rhenium in P63/mmc, hexagonal, (10-10)-oriented surface, 9.6 Å slab; PBEsol; near-Fermi-level density of states (DOS, window half-width ≈ 0.2 eV): 0.881 states/eV per atom
θ-tantalum mononitride in P-6m2, hexagonal, (11-20)-oriented surface, 10.3 Å slab; PBE; near-Fermi-level density of states (DOS, window half-width ≈ 0.2 eV): 0.442 states/eV per atom
copper diselenide in Pnnm, orthorhombic, (010)-oriented surface, 12.2 Å slab; PBEsol; near-Fermi-level density of states (DOS, window half-width ≈ 0.2 eV): 0.532 states/eV per atom
Li4RhH4 in I4/m; PBEsol; near-Fermi-level density of states (DOS, window half-width ≈ 0.2 eV): 0.135 states/eV per atom
Ti4CN3 in C2/m, (010) surface, 7.5 Å film; PBEsol (remark: doubtful); near-Fermi-level density of states (DOS, window half-width ≈ 0.2 eV): 0.390 states/eV per atom
iridium dioxide in P42/mnm, tetragonal, (100)-oriented surface, 9.0 Å slab; PBE; near-Fermi-level density of states (DOS, window half-width ≈ 0.2 eV): 0.693 states/eV per atom
ZrTiSi4 in Amm2, (010) surface, 5.4 Å film; LDA; near-Fermi-level density of states (DOS, window half-width ≈ 0.2 eV): 0.805 states/eV per atom
titanium monoselenide in Pnma, orthorhombic, (001)-oriented surface, 12.3 Å slab; PBEsol; near-Fermi-level density of states (DOS, window half-width ≈ 0.2 eV): 1.099 states/eV per atom
4H-copper, (0001)-oriented surface, 14.5 Å slab; MS2; near-Fermi-level density of states (DOS, window half-width ≈ 0.2 eV): 0.330 states/eV per atom
RuRh in R-3m, (11-20) surface, 8.0 Å film; PBE; near-Fermi-level density of states (DOS, window half-width ≈ 0.2 eV): 1.446 states/eV per atom
ordered W0.5Mo0.5 in Cmmm, orthorhombic, (100)-oriented surface, 7.9 Å slab; PBE; near-Fermi-level density of states (DOS, window half-width ≈ 0.2 eV): 1.343 states/eV per atom
HfTi3N2 in Amm2, (010) surface, 3.5 Å film; PBEsol; near-Fermi-level density of states (DOS, window half-width ≈ 0.2 eV): 0.809 states/eV per atom
CrB-type ZrPt, (001)-oriented surface, 10.7 Å slab; PBEsol; near-Fermi-level density of states (DOS, window half-width ≈ 0.2 eV): 0.778 states/eV per atom
Mg3Au in P63/mmc, hexagonal; AM05; near-Fermi-level density of states (DOS, window half-width ≈ 0.2 eV): 0.309 states/eV per atom
MoRuN2 in P63/mmc, (11-20) surface, 4.3 Å film; PBEsol; near-Fermi-level density of states (DOS, window half-width ≈ 0.2 eV): 0.789 states/eV per atom
orthorhombic palladium diselenide, (100)-oriented surface, 9.5 Å slab; PBE; near-Fermi-level density of states (DOS, window half-width ≈ 0.2 eV): 0.422 states/eV per atom